At the LDA on r²SCAN+rVV10 geometries level, a polar o-phase (Pca21) HfO2 (011) film with 8 layers of metal ions and vacuum on both sides (polar axis c, with 1 H2O taken up on each face per 37 Å² cell) (remark: the same calculation in r2SCAN+rVV10 missed its lab check; includes the effect of the field from its faces' net charge; rough, as the bare film leaves this phase) shows an adsorption energy per H2O relative to the bare film (negative if favorable) of -1.367 eV.
According to r²SCAN+rVV10, a polar o-phase (Pca21) Hf0.5Zr0.5O2 (111) film with 5 layers of metal ions and vacuum on both sides (polar axis c, Hf and Zr in alternate planes, with 5 H2O taken up on each face per 45 Å² cell) (remark: this method missed its lab check; includes the effect of the field from its faces' net charge) has an adsorption energy per H2O relative to the bare film (negative if favorable) of -1.189 eV.
According to HSE06 on r²SCAN+rVV10 geometries, a polar o-phase (Pca21) ZrO2 (001) film with 6 layers of metal ions and vacuum on both sides (polar axis c, with 2 × (F⁻ added on the positive face and O replaced by F on the negative face) per 27 Å² cell, faces named by its polarization as cut) (remark: not checked against measurements; the film left that phase as it relaxed, and what it became depends on the search; rough, as the bare film leaves this phase) has a reaction energy per pair of surface charges added to the bare film, consuming HF and releasing H2O (negative = favorable) of -2.934 eV.